Calculated properties

At the r2SCAN+rVV10//rev-vdW-DF2 level, AlCpCl2 adsorbed on Al/Cu-terminated θ-CuAl2(101) (remark: the same calculation in rev-vdW-DF2 missed its lab check) shows an adsorption energy (negative if bound) of -1.80 eV and a formation energy (against Al(s), CH4(g), HCl(g) and H2(g)) of 2.42 eV.

According to optB88-vdW//rev-vdW-DF2, RuCp2 adsorbed on Ru(0001) precovered with 10.1 O per nm² (periodic surface cell of 1.59 square nanometres) (remark: the same calculation in rev-vdW-DF2 missed its lab check on clean surfaces) has an adsorption energy (negative if bound) of -1.17 eV and a change in adsorption energy from the clean surface (positive if weaker) of -0.11 eV.

At the RPBE-D3//r2SCAN+rVV10 level, Sn(NMe2)4 adsorbed on Ge(100)-(2×1), with one OH and one H on each dimer, and every OH on the same side of the row (coverage 0.78 per nm², intact) (remark: not checked against measurements; at best metastable, as a reacted form is lower in r2SCAN+rVV10) shows an adsorption energy (negative if bound) of -0.90 eV.

At the optB88-vdW//rev-vdW-DF2 level, Rh(acac)(cod) adsorbed on Rh(111) precovered with 4.5 C2H5 per nm² (1.57 nm² cell, acac: acetylacetonate, cod: 1,5-cyclooctadiene) (remark: the same calculation in rev-vdW-DF2 missed its lab check on clean surfaces) shows an adsorption energy (negative if bound) of -1.08 eV.

According to RPBE//rev-vdW-DF2, H2 on Cl/Mo(321) at an Cl precoverage of 7.2 atoms/nm² (periodic surface cell of 1.11 square nanometres) (remark: the same calculation in rev-vdW-DF2 missed its lab check on clean surfaces) has an adsorption energy (negative if bound) of -0.05 eV.

According to r2SCAN+rVV10, C2H4 on the hydroxylated (001) facet of monoclinic-phase HfO2 bearing 7.6 bridging OH nm⁻² (0.95 intact molecules per nm²) (remark: not checked against measurements) has an adsorption energy (negative if bound) of -0.44 eV.

According to rev-vdW-DF2//r2SCAN+rVV10, OH over fluorinated c-In2O3(111) (bixbyite, 10.1 F per nm²) (0.56 intact molecules per nm²) (remark: not checked against measurements; one of several forms of this termination; a bond of the surface opens) has an adsorption energy (negative if bound) of -1.09 eV.

At the r2SCAN+rVV10//rev-vdW-DF2 level, SiHCl3 adsorbed on the Si-terminated (011) surface of MnP-type RhSi (axes b < a < c) with 7.6 Cl per nm² adsorbed beforehand (periodic surface cell of 1.58 square nanometres) (remark: the same calculation in rev-vdW-DF2 missed its lab check on clean surfaces) shows an adsorption energy (negative if bound) of -0.35 eV.

According to r2SCAN+rVV10//rev-vdW-DF2, CO(ads) on RuAl(110) with Al/Ru termination (remark: the same calculation in rev-vdW-DF2 missed its lab check; the slab's lower magnetic state isn't used) has an adsorption energy (negative if bound) of -2.42 eV and a formation energy (against CH4(g), H2O(g) and H2(g)) of 0.65 eV.

According to r2SCAN+rVV10//rev-vdW-DF2, NiCp2 adsorbed on Ni/Si-terminated NiSi(111) precovered with 5.2 Cl per nm² (periodic surface cell of 1.54 square nanometres) (remark: the same calculation in rev-vdW-DF2 missed its lab check on clean surfaces; the layer rearranges into a higher form than its reference, and a lower one may exist; the search may have missed a lower arrangement of the layer) has an adsorption energy (negative if bound) of -1.03 eV and a change in adsorption energy from the clean surface (positive if weaker) of 0.74 eV.

According to RPBE//rev-vdW-DF2, adsorbed CH3 on tetragonal MoSi2(112) (Si termination, 8.1 Cl/nm² preadsorbed) (periodic surface cell of 1.24 square nanometres) (remark: the same calculation in rev-vdW-DF2 missed its lab check on clean surfaces; the surface itself rearranges; the layer rearranges into a higher form than its reference, and a lower one may exist; the layer has a lower arrangement that the search missed; may include a further rebuilding of the surface) has an adsorption energy (negative if bound) of -1.31 eV and a change in adsorption energy from the clean surface (positive if weaker) of 1.17 eV.

At the HSE06-D3//r2SCAN+rVV10 level, Sn(NMe2)4 adsorbed on fluorinated bixbyite Y2O3(111), with 3.1 bridging F per nm² (coverage 0.52 per nm², intact) (remark: not checked against measurements) shows an adsorption energy (negative if bound) of -2.54 eV.

According to optB88-vdW//rev-vdW-DF2, an adsorbed I atom on the Si-terminated Mo3Si(110) surface precovered with 3.7 N(CH3)2/nm² (periodic surface cell of 1.35 square nanometres) (remark: the same calculation in rev-vdW-DF2 missed its lab check on clean surfaces; the search may have missed a lower arrangement of the layer) has an adsorption energy (negative if bound) of -2.61 eV and a change in adsorption energy from the clean surface (positive if weaker) of -0.06 eV.